Formula & Space group & Case & Theory & Energy to form one oxygen vacancy in the most reducing (O-poor) limit, with the Fermi level at the centre of the band gap [eV] \\
\hline
YBiO$_{3}$ & R3c, No. 161 & oxygen-site vacancy & the study of a defect (r2SCAN, against HSE06's band edges) & 1.70 \\